Computed values

At the DFT (r2SCAN) level, Bi3InMo2O12 [C2/c, no. 15] shows a formation energy of -1.82 eV/atom.

According to DFT (r2SCAN), VPtGe [P21/m] has a mean Bader charge (V) of 0.90 e, a mean Bader charge (Pt) of -1.00 e and a mean Bader charge (Ge) of 0.09 e.

According to r2SCAN+rVV10, Rb4AgBr3 [Cmmm, no. 65] has an electrons per atom (filled shells, Rb 4p) of 6.0, a band centre from the valence band top (filled shells, Rb 4p) of -11.14 eV, an electrons per atom (filled shells, Ag 4d) of 10, a band centre from the valence band top (filled shells, Ag 4d) of -2.93 eV, an electrons per atom (filled shells, Br 4p) of 5.8 and a band centre from the valence band top (filled shells, Br 4p) of -2.78 eV.

At the DFT (r2SCAN) level, Zr3RuGa3 [C2/m, no. 12] shows a reflectance (450 nm) of 46 %, a reflectance (550 nm) of 49 %, a reflectance (633 nm) of 52 % and a reflectance (650 nm) of 52 %.